{"formula": "Cs2H4AsPO8", "sg": "Pm", "xc": "PBE", "mean nearest-neighbour (NN) distance of arsenic for a coordination number of 4 [Å]": 1.723, "mean nearest-neighbour (NN) distance of phosphorus for a coordination number of 4 [Å]": 1.561}
{"formula": "In2Ga3AlSb5As", "sg": "Cm", "xc": "r²SCAN", "mean nearest-neighbour (NN) distance of arsenic for a coordination number of 4 [Å]": 2.570, "mean nearest-neighbour (NN) distance of antimony for a coordination number of 4 [Å]": 2.715}
{"formula": "ordered Ga0.6Al0.4As", "sg": "Cm", "xc": "LDA", "mean nearest-neighbour (NN) distance of arsenic for a coordination number of 4 [Å]": 2.436}
{"formula": "In6Al2As5PSb2", "sg": "Imm2", "xc": "r²SCAN", "mean nearest-neighbour (NN) distance of arsenic for a coordination number of 4 [Å]": 2.619}
{"formula": "Ga4AlAs2PSb2", "sg": "Cm", "xc": "PBE", "mean nearest-neighbour (NN) distance of arsenic for a coordination number of 4 [Å]": 2.508, "mean nearest-neighbour (NN) distance of phosphorus for a coordination number of 4 [Å]": 2.428}
{"formula": "InAlAsP", "sg": "Cm", "xc": "r²SCAN", "mean nearest-neighbour (NN) distance of arsenic for a coordination number of 4 [Å]": 2.534, "mean nearest-neighbour (NN) distance of phosphorus for a coordination number of 4 [Å]": 2.480}
{"formula": "In3Ga3AsPSb4", "sg": "Cm", "xc": "PBE", "mean nearest-neighbour (NN) distance of arsenic for a coordination number of 4 [Å]": 2.612, "mean nearest-neighbour (NN) distance of phosphorus for a coordination number of 4 [Å]": 2.531}
{"formula": "Ga4Al2As3P3", "sg": "P1", "xc": "r²SCAN", "mean nearest-neighbour (NN) distance of arsenic for a coordination number of 4 [Å]": 2.444}
{"formula": "In4GaAlAs6", "sg": "Cm", "xc": "PBE", "mean nearest-neighbour (NN) distance of arsenic for a coordination number of 4 [Å]": 2.616}
{"formula": "CsH2AsO4 (caesium dihydrogen arsenate)", "sg": "P21/m", "xc": "PBE", "mean nearest-neighbour (NN) distance of arsenic for a coordination number of 4 [Å]": 1.726}
{"formula": "BiSbAs2O8", "sg": "Pm", "xc": "PBEsol", "remark": "doubtful", "mean nearest-neighbour (NN) distance of arsenic for a coordination number of 4 [Å]": 1.702}
{"formula": "Rb2Cd8AsP5", "sg": "P2/m", "xc": "PBE", "mean nearest-neighbour (NN) distance of arsenic for a coordination number of 4 [Å]": 2.840, "mean nearest-neighbour (NN) distance of phosphorus for a coordination number of 4 [Å]": 2.637}